Compound; Symmetry; Functional; Polycrystalline longitudinal sound velocity [km s⁻¹]; Transverse wave speed cT in a polycrystalline solid [km s⁻¹]; ΘD (elastic) [K]
orthorhombic Pt6Al6NbTi3; Pmm2; DFT (PBEsol); 5.079; 2.706; 363.7
half-Heusler BiMgLi; -; DFT (r2SCAN); 3.666; 2.227; 247.1
monoclinic GaPt3Fe; C2/c; DFT (PBEsol); 4.383; 2.057; 284.3
monoclinic PbCo2La2Ge3Si2; C2; DFT (PBEsol); 4.795; 2.722; 339.4
Zr8NbMoGa6; I-42m; DFT (PBEsol); 5.207; 2.670; 336.9
YScAlInN4; Cm; DFT (PBEsol); 7.686; 4.482; 653.4
cubic Al2AgCo; Fm-3m; PET-OMat-S (machine-learned potential); 5.267; 2.460; 342.4
cubic CoCr2Ge; F-43m; MACE-MPA-0 (machine-learned potential); 5.765; 2.815; 413.2